compound & space group & system & theory & lowest static mode wavenumber in the superlattice at 600 K from SCPH using an r2SCAN-corrected machine-learned force field [1/cm] & SCPH static frequency of the lowest cell-doubling phonon at 600 K with an r2SCAN-corrected MLIP [1/cm] & static frequency of the lowest Γ-point optical phonon at 600 K from SCPH with an r2SCAN-corrected potential [1/cm] & static frequency of the softest zone-centre optic mode, when that mode is polar, from SCPH at 600 K using an r²SCAN-corrected interatomic potential [1/cm] & σ^A (600 K, SCPH, r²SCAN-corrected ML potential) & equilibrium volume at 600 K (SCPH, r2SCAN-corrected MLIP) [Å³/atom] \\
\hline
Mg$_3$BiSb & P3m1 & temperature: 600 & self-consistent phonons (a learned potential corrected by r²SCAN, on DFT's structure as the potential relaxed it when warm) & 15 & 19 & 59 & 59 & 0.42 & 28.01 \\